DFT results

Compound  System  Functional  Remark  Result
reaction Co(cyclo[CCHCHCHCH])(CO)2* → Co(CO)2* + cyclo[CCHCHCHCH]* on Co/Si-terminated CoSi(100)  -  rev-vdW-DF2  this method missed its lab check; the barrier may be far too high, as the path may not begin at the reactant's lowest pose; only an estimate, as no saddle converged  activation barrier relative to the adsorbed reactant 0.88 eV
transformation of surface-bound Ta(NH3)Br3 into surface-bound Ta(HBr)(NH2)Br2 on the nitrogen-terminated (10-11) face of epsilon-TaN  -  RPBE//rev-vdW-DF2  only an estimate, as no saddle converged  activation barrier relative to the adsorbed reactant 1.84 eV
O–Si bond scission of SiO* to O* + Si* over Ir(211)  -  RPBE//rev-vdW-DF2  the saddle has no imaginary mode on a rigid slab  activation barrier relative to the adsorbed reactant 1.33 eV; transition-state energy referenced to the vapour-phase reactant -2.00 eV
dissociation of adsorbed AlCl3 into adsorbed AlCl2 and Cl on Rh(111)  -  RPBE//rev-vdW-DF2  -  activation barrier relative to the adsorbed reactant 0.15 eV; transition-state energy referenced to the vapour-phase reactant -0.78 eV
the reaction Ir(CH3NC(CH2)NCH3)* → Ir* + CH3NC(CH2)NCH3* on Si-terminated IrSi(011) (axes b < a < c)  -  RPBE//rev-vdW-DF2  -  activation barrier relative to the adsorbed reactant 1.08 eV
dissociation of adsorbed CH2N into adsorbed CH2 and N on Mo(111)  -  rev-vdW-DF2  this method missed its lab check  activation barrier relative to the adsorbed reactant 0.74 eV
the reaction SiH3OC(CH3)(CHC(CH3)(O))* → acac* + SiH3* on Co(0001)  acac: acetylacetonate  rev-vdW-DF2  this method missed its lab check; a lower, chelated state may have been missed; the path may rise further; it probably has a faster way to split; only an estimate, as no saddle converged; further bonds break past the saddle  activation barrier relative to the adsorbed reactant 0.10 eV
Ru–acac bond cleavage on Ru(10-11) (Ru(acac)(CO)2* → Ru(CO)2* + acac*)  acac: acetylacetonate  optB88-vdW//rev-vdW-DF2  the same calculation in rev-vdW-DF2 missed its lab check  activation barrier relative to the adsorbed reactant 1.21 eV
CH3NH2* dissociation into CH3NH* and H* on the Si-terminated C49-TiSi2(021) surface (a < c < b)  -  RPBE//rev-vdW-DF2  -  activation barrier relative to the adsorbed reactant 0.91 eV; transition-state energy referenced to the vapour-phase reactant 0.39 eV
the reaction SiCl2SiCl3* → SiCl3* + SiCl2* on Si-terminated tetragonal MoSi2(112) precovered with 3.2 CH per nm²  1.24 nm² cell  r2SCAN+rVV10//rev-vdW-DF2  the same calculation in rev-vdW-DF2 missed its lab check on clean surfaces' barriers; the barrier may be too high, as the path starts above the reactants' lowest state; the surface itself rearranges  activation barrier relative to the adsorbed reactant 0.89 eV
decomposition of chemisorbed or physisorbed CH2NCH2CH2N to surface-bound CHNCH2CH2N and H on Al/Ni-terminated NiAl(110)  -  RPBE//rev-vdW-DF2  -  activation barrier relative to the adsorbed reactant 0.82 eV
Al(N(CH3)3)* → Al* + N(CH3)3* on Al/Ir-terminated IrAl(110)  -  r2SCAN+rVV10//rev-vdW-DF2  the same calculation in rev-vdW-DF2 missed its lab check  activation barrier relative to the adsorbed reactant 1.42 eV